DFT results

clean Si(111)-2×2 with adatoms, neutral Te atom on Si's site, 1.54 nm² cell by rev-vdW-DF2//r2SCAN+rVV10 (remark: r2SCAN+rVV10 missed its lab check; includes a rearrangement of the surface) => segregation energy from layer 6 to the adatom position, negative if favored -2.85 eV, energy change on moving the atom from the sixth atomic layer to a top-layer site that bears an adatom, negative if favourable -1.94 eV, sixth-to-top-layer segregation energy for the threefold site, negative if favorable -2.23 eV, total-energy difference E_2nd layer − E_6th layer -0.94 eV, E_seg (layer 6 → layer 3), negative if favorable -0.58 eV